At the TASK on r2SCAN+rVV10 geometries level, an orthorhombic (Pca2_1) ZrO2(001) ferroelectric capacitor with W(110) electrodes at zero bias (8 cation planes thick, bcc W strained to fit the film, abrupt single-domain model, polarization counted from cubic fluorite, with 1 O added for each outermost cation at its top interface, polarized away from the top interface) (remark: not checked against measurements) shows an E_z in the film (+z along the out-of-plane polarization) of -0.2 MV/cm.
At the ωB97M-V//r2SCAN+rVV10 level, WF6 on hydroxylated SrO-terminated tetragonal SrTiO3(001) with 3.3 μ2-OH (Sr–OH–Sr) and 3.3 lattice OH per nm² (intact molecule, surface coverage 0.83 nm^-2) (remark: not checked against measurements; the real surface's reconstruction is left out; the surface is metastable, as it has a lower form; a bond of the surface opens) shows a binding energy to the surface (negative if bound) of -3.45 eV.